{"formula": "Ca6RuO8", "sg": "Fm-3m", "xc": "r2SCAN", "E(VB) − E(VB−1) in the spin channel of the valence-band maximum [eV]": 0.59}
{"formula": "Rb₂CuCl₅", "sg": "I4mm, no. 107", "xc": "r2SCAN+rVV10 shifted to the HSE06 gap", "n(E ⊥ c) at 589 nm": 1.32, "refractive index at 589 nm for light polarized along c": 0.98}